DFT results

| Formula | Symmetry | Functional | Remark | Result |
|---|---|---|---|---|
| Hf7ZrO16 | P-1 | r2SCAN | - | bulk modulus 204 GPa |
| Pr2Cu2Sn3 | Cmcm | r2SCAN | 4f moments left out | net moment 0.0 μB/atom |